Simulation summary

HSE run on diamond cubic Si (Fd-3m), C on Si's site next to interstitial Fe (remark: shallow levels aren't counted) finished: highest charge state in which the defect is stable = 1 e, most negative stable charge state = 0 e
HSE run on monoclinic HfO2, H_i-Nb_Hf complex (remark: shallow levels aren't counted) finished: highest charge state in which the defect is stable = 2 e, most negative stable charge state = -2 e
HSE run on low quartz (SiO2), Va_Si-Va_O complex (remark: a lower state of v_O–v_Si(+2) may be missing; v_O–v_Si(+2) may not be converged; shallow levels aren't counted) finished: highest charge state in which the defect is stable = 2 e
HSE run on 3C-SiC (F-43m), N on C's site next to a vacancy of C (remark: shallow levels aren't counted) finished: highest charge state in which the defect is stable = 3 e, most negative stable charge state = -1 e
HSE run on HfZrO4 (Pc), Va_O-Y_Hf complex, ordered arrangement of the alloy atoms (remark: shallow levels aren't counted) finished: highest charge state in which the defect is stable = 1 e, most negative stable charge state = -3 e